DFT results

Formula	Space group	Functional	Remark	Result
Au$_{3}$Ho	Pmmn	r²SCAN	-	second-order elastic constant C$_{44}$ 46.8 GPa; second-order elastic constant C$_{55}$ 19.0 GPa; second-order elastic constant C$_{66}$ 30.1 GPa
In$_{3}$Mn$_{5}$O$_{12}$	P1	r²SCAN+U	-	second-order elastic constant C$_{11}$ 309 GPa; second-order elastic constant C$_{12}$ 151 GPa; second-order elastic constant C$_{13}$ 124 GPa; second-order elastic constant C$_{22}$ 360 GPa; second-order elastic constant C$_{23}$ 117 GPa; second-order elastic constant C$_{33}$ 198 GPa
Mg$_{2}$Ni$_{2}$Sr	I4/mmm	r²SCAN	-	second-order elastic constant C$_{11}$ 83.8 GPa; second-order elastic constant C$_{12}$ 36.3 GPa; second-order elastic constant C$_{13}$ 43.8 GPa; second-order elastic constant C$_{33}$ 93.2 GPa; second-order elastic constant C$_{44}$ 31.2 GPa; second-order elastic constant C$_{66}$ 31.6 GPa
AlGaSe$_{4}$Zn	I$\bar{4}$	r²SCAN	-	second-order elastic constant C$_{11}$ 70.8 GPa; second-order elastic constant C$_{12}$ 43.6 GPa; second-order elastic constant C$_{13}$ 30.6 GPa; second-order elastic constant C$_{33}$ 67.6 GPa; second-order elastic constant C$_{44}$ 34.0 GPa; second-order elastic constant C$_{66}$ 47.7 GPa
Ag$_{2}$Ga$_{3}$Zn	C2/m	r²SCAN	-	second-order elastic constant C$_{11}$ 89.3 GPa; second-order elastic constant C$_{12}$ 75.0 GPa; second-order elastic constant C$_{13}$ 62.3 GPa; second-order elastic constant C$_{22}$ 93.3 GPa; second-order elastic constant C$_{23}$ 60.6 GPa; second-order elastic constant C$_{33}$ 168 GPa
Be$_{2}$Nd$_{2}$O$_{7}$Si	P$\bar{4}$2$_{1}$m	r²SCAN	-	second-order elastic constant C$_{11}$ 301 GPa; second-order elastic constant C$_{12}$ 117 GPa; second-order elastic constant C$_{13}$ 99.8 GPa; second-order elastic constant C$_{33}$ 267 GPa; second-order elastic constant C$_{44}$ 84.5 GPa; second-order elastic constant C$_{66}$ 97.9 GPa
Ca2Pd7Al12	P-6	r²SCAN	-	second-order elastic constant C$_{11}$ 147 GPa; second-order elastic constant C$_{12}$ 100 GPa; second-order elastic constant C$_{13}$ 80.3 GPa; second-order elastic constant C$_{33}$ 192 GPa; second-order elastic constant C$_{44}$ 46.1 GPa
PtSbSe$_{4}$	C2/m	r²SCAN+rVV10	-	second-order elastic constant C$_{11}$ 37.6 GPa; second-order elastic constant C$_{12}$ 21.1 GPa; second-order elastic constant C$_{13}$ 27.7 GPa; second-order elastic constant C$_{22}$ 119 GPa; second-order elastic constant C$_{23}$ 42.9 GPa; second-order elastic constant C$_{33}$ 77.1 GPa
Hf4InC2As	P-6m2	r²SCAN	-	second-order elastic constant C$_{11}$ 282 GPa; second-order elastic constant C$_{12}$ 78.1 GPa; second-order elastic constant C$_{13}$ 94.0 GPa; second-order elastic constant C$_{33}$ 279 GPa; second-order elastic constant C$_{44}$ 105 GPa
Co6ZnGa5	Cmmm	r²SCAN	-	second-order elastic constant C$_{11}$ 320 GPa; second-order elastic constant C$_{12}$ 71.7 GPa; second-order elastic constant C$_{13}$ 124 GPa; second-order elastic constant C$_{22}$ 319 GPa; second-order elastic constant C$_{23}$ 123 GPa; second-order elastic constant C$_{33}$ 220 GPa
C$_{10}$H$_{7}$Br$_{3}$N$_{2}$O	P$\bar{1}$	r²SCAN+rVV10	-	second-order elastic constant C$_{11}$ 18.7 GPa; second-order elastic constant C$_{12}$ 5.0 GPa; second-order elastic constant C$_{13}$ 9.4 GPa; second-order elastic constant C$_{22}$ 32.8 GPa; second-order elastic constant C$_{23}$ 10.0 GPa; second-order elastic constant C$_{33}$ 22.2 GPa
As$_{2}$LaRh$_{5}$Sr	P4/mmm	r²SCAN	-	second-order elastic constant C$_{11}$ 175 GPa; second-order elastic constant C$_{12}$ 46.4 GPa; second-order elastic constant C$_{13}$ 71.5 GPa; second-order elastic constant C$_{33}$ 135 GPa; second-order elastic constant C$_{44}$ 61.3 GPa; second-order elastic constant C$_{66}$ 54.2 GPa
Ag$_{2}$AlBO$_{4}$	I$\bar{4}$	r²SCAN	-	second-order elastic constant C$_{16}$ -4.0 GPa
C$_{4}$H$_{8}$AgNO$_{2}$S	P2$_{1}$2$_{1}$2$_{1}$	r²SCAN+rVV10	-	second-order elastic constant C$_{44}$ 8.7 GPa; second-order elastic constant C$_{55}$ 3.9 GPa; second-order elastic constant C$_{66}$ 22.9 GPa
MnSi$_{2}$VY	I$\bar{4}$m2	r²SCAN	-	second-order elastic constant C$_{11}$ 141 GPa; second-order elastic constant C$_{12}$ 92.9 GPa; second-order elastic constant C$_{13}$ 59.2 GPa; second-order elastic constant C$_{33}$ 222 GPa; second-order elastic constant C$_{44}$ 80.9 GPa; second-order elastic constant C$_{66}$ 80.9 GPa
Au$_{2}$InZr$_{2}$	P4/mbm	r²SCAN	-	second-order elastic constant C$_{11}$ 196 GPa; second-order elastic constant C$_{12}$ 89.2 GPa; second-order elastic constant C$_{13}$ 125 GPa; second-order elastic constant C$_{33}$ 151 GPa; second-order elastic constant C$_{44}$ 64.3 GPa; second-order elastic constant C$_{66}$ 67.3 GPa
monoclinic TlCu(SeO4)(OH)	P2_1/m	r²SCAN	-	second-order elastic constant C$_{46}$ 0.9 GPa
BaGe$_{3}$Sr	Cmcm	r²SCAN	-	second-order elastic constant C$_{44}$ 14.1 GPa; second-order elastic constant C$_{55}$ 39.0 GPa; second-order elastic constant C$_{66}$ 26.4 GPa
Ca2GaSbO6	P21/c	r²SCAN	-	second-order elastic constant C$_{11}$ 285 GPa; second-order elastic constant C$_{12}$ 114 GPa; second-order elastic constant C$_{13}$ 121 GPa; second-order elastic constant C$_{22}$ 293 GPa; second-order elastic constant C$_{23}$ 120 GPa; second-order elastic constant C$_{33}$ 282 GPa
Co$_{3}$FeO$_{12}$Sr$_{6}$	C2	r²SCAN+U	elastically unstable	second-order elastic constant C$_{46}$ -31.6 GPa
MnNb$_{3}$Se$_{6}$	P6$_{3}$22	r²SCAN	-	second-order elastic constant C$_{11}$ 162 GPa; second-order elastic constant C$_{12}$ 46.7 GPa; second-order elastic constant C$_{13}$ 29.7 GPa; second-order elastic constant C$_{33}$ 86.1 GPa; second-order elastic constant C$_{44}$ 35.8 GPa
Ru$_{4}$Sc$_{3}$Zr	R$\bar{3}$m	r²SCAN	-	second-order elastic constant C$_{11}$ 251 GPa; second-order elastic constant C$_{12}$ 111 GPa; second-order elastic constant C$_{13}$ 127 GPa; second-order elastic constant C$_{33}$ 236 GPa; second-order elastic constant C$_{44}$ 85.0 GPa; second-order elastic constant C$_{14}$ 23.0 GPa
F$_{6}$Mn$_{2}$Zn	Pnnm	r²SCAN+U	-	second-order elastic constant C$_{44}$ 27.4 GPa; second-order elastic constant C$_{55}$ 18.4 GPa; second-order elastic constant C$_{66}$ 25.7 GPa
Ba$_{5}$PSb$_{2}$	C2/c	r²SCAN+rVV10	-	second-order elastic constant C$_{46}$ 1.3 GPa